Simulation summary

HSEsol run on In2S3 (indium(III) sulfide) (space group No. 55), Se atom occupying a S lattice site (Se_S) (site 2 of 3), 1 in 24 finished: calculated widest band gap in the vicinity of the Fermi level = 1.984 eV, calculated HOMO-LUMO gap = 1.984 eV [measured: undoped In2S3 (β, I41/amd): band gap 2.0 eV (direct)]
GGA-PBEsol run on SrMg2Au (space group No. 63) finished: Debye temperature from elastic constants = 218.8 K
r2SCAN meta-GGA run on Sc2Zr3N4 (space group P-3m1), (10-10) surface, 11.1 Å film finished: workfunction = 3.49 eV
GGA-PBEsol run on Hf5AlSn2 (space group No. 15) finished: N(E) within ~0.4 eV of EF = 0.836 states/eV per atom
HSE06 hybrid DFT run on NaAcTe2 (space group No. 166), (11-20) face, 9.4 Å film finished: calculated energy band gap = 2.45 eV
r2SCAN meta-GGA run on CsCl-type NpAs (space group Pm-3m), (110) surface, 7.3 Å film finished: workfunction = 3.75 eV
PET-OMAD-S (machine-learned potential) run on Nb2AlC MAX phase, Pb atom occupying an Al lattice site (Pb_Al), 1 in 8 finished: substitution energy E_sub = 1.03 eV
r2SCAN+D3(BJ) run on Sc2BiSbTe6 (space group No. 8) finished: cell parameter a = 7.331 Å, unit-cell edge length b = 4.233 Å, unit-cell edge length c = 20.84 Å